DFT results

pristine (001) facet of C54-type TiSi2, Si atom (in C8H21N2Si; bonded to H and 2 N, and to Si of the surface) of reacted SiH2(NHtBu)2 (split into C8H21N2Si (on Si and Ti) and H (on Si)), surface concentration Γ = 0.64 nm⁻² | r2SCAN on r2SCAN+rVV10 geometries (remark: the thin slab distorts; the surface is metastable, as it has a lower form; other products may be lower) | Bader charge on Si in the ground state 1.92 e | net Bader charge of the core-ionized silicon atom, core-hole charge included 1.20 e | Bader electrons gained by the adsorbate upon core-hole creation (overestimates the charge transfer) 1.08
Mg-doped monoclinic HfO2 (P21/c) with Mg on 3.12% of cation sites and charge-compensating vacancies on 1.56% of O sites, in-plane lattice fixed to the polar phase's (001) plane at +2% biaxial strain, most stable orientation of this phase, one Hf31MgO63 special quasirandom structure | DFT-LDA (remark: not checked against measurements) | pseudocubic lattice parameter, shortest axis 5.073 Å | length of the middle pseudocubic axis 5.075 Å | longest pseudocubic lattice constant 5.277 Å
4H-SiC, B_C-B_Si, 4H polytype, charge -1, spin 1/2, on the hexagonal site of Si and the quasi-cubic site of C, about Cs symmetry, nucleus: B with 3 C at 1.69 to 1.70 Å, part of the defect, 2.05 Å from the atom with the most spin | PBEsol on HSE06 geometries | isotropic ¹¹B hyperfine coupling constant 11.0 MHz | ¹¹B anisotropic hyperfine constant b (A∥ = a + 2b) 14.2 MHz | boron-11 quadrupole coupling constant (QCC) 1.53 MHz | ∫(ρ↑ − ρ↓) dV over the atom's Voronoi cell 0.180 electrons
pristine tungsten (110) substrate, Cl atom (bonded to 3 W of the surface) of reacted HfCp2Cl2 (split into C10H9ClHf (on W), H (on W) and Cl (on W)), surface concentration Γ = 0.88 nm⁻² | r2SCAN ΔSCF on r2SCAN+rVV10 geometries (remark: its lab check passed, but had no case like this; other products may be lower) | Cl 2p3/2 binding energy (referenced to the Fermi level, calibrated to one measured line) 199.72 eV
Br atom elimination from GeH2Br2 upon gas-phase electron capture to leave the GeH2Br⁻ anion | CCSD(T)//ωB97X-D3(BJ) (remark: not checked against measurements) | 0 K thermochemical limit for the reaction 1.00 eV
gallium zinc oxide (amorphous, 1 Ga per 1 Zn), O atom (bonded to 3 Ga; 2.78 Å from the defect) at interstitial H (charge +1; as a hydroxyl; nearest metals Ga at 2.4 Å, Ga at 2.5 Å, Ga at 2.5 Å, Zn at 2.6 Å and Zn at 2.7 Å) | HSE06 on r2SCAN geometries (remark: such values missed their lab check; a learned potential made the glass) | C_Q(¹⁷O) 4.57 MHz
Mo in place of one Al atom 4.4 Å below the Al/Ir-terminated IrAl(110) surface | BEEF-vdW on rescaled rev-vdW-DF2 geometries (remark: the same calculation in rev-vdW-DF2 missed its lab check on pure metals) | substitutional energy of Mo at the Al site (μ_Mo and μ_Al from the pure solids) 3.43 eV
AlN(10-10) with each surface Al terminated by one F and each surface N by one H, etch step *AlF + HF(g) → *AlF-F + H (on 1 N) (HF splitting its H-F bond), supercell cross-section 0.93 nm² | r2SCAN+rVV10 (remark: the saddle covers only a later part of the step; charges from the smooth valence density) | net Bader charge on the N atom involved in the reaction at the transition state -2.31 e | net Bader charge on the Al atom involved in the reaction at the transition state 2.46 e | net Bader charge on the F atom involved in the reaction at the transition state -0.80 e | net Bader charge on the H atom involved in the reaction at the transition state 0.65 e
intermetallic RuAl (Pm-3m, cubic), Al vacancy at the (110) antiphase boundary, R = 1/2[1-11], after in-plane sliding away from the ideal structure | r²SCAN (remark: not checked against measurements; the reference site may not be converged; this method probably overstates the magnetism) | segregation energy at the site closest to the fault plane (negative = bound) -0.862 eV
gaseous ZrCl3(NEt2), name: trichloro(diethylamido)zirconium | binary-encounter-Bethe (BEB) theory on Hartree-Fock orbitals with an ωB97M-V threshold (remark: not checked against measurements; Hartree-Fock's electronic state may differ from DFT's) | maximum total electron ionization cross section σ_max 24.7 Å² | electron energy at the ionization cross section maximum 76 eV
gaseous Sc(C5Me5)(C4H14NSi2)2 (C4H14NSi2 has SMILES C[SiH](C)[N-][SiH](C)C), from the crystal with space group P-1, 2 formula units per primitive cell, an ordered model of a disordered crystal | rev-vdW-DF2 | total dipole moment 0.08 D | mean distance between bonded scandium and nitrogen atoms 2.090 Å | mean distance between bonded scandium and carbon atoms 2.474 Å
2-atom Ni cluster on the TiN(111) surface terminated with a monolayer of NH substituting for the next N layer, most stable 3D or vertical isomer | r2SCAN+rVV10 (remark: an idealized termination) | minimum intra-cluster Ni-Ni bond length 2.15 Å | closest contact with a surface N atom 1.98 Å | total Bader charge of the cluster 0.19 e | sum of the Hirshfeld spin moments of the cluster atoms 2.1 μ_B | E_adh (vs. isolated cluster at its as-adsorbed geometry, positive if bound) 2.91 eV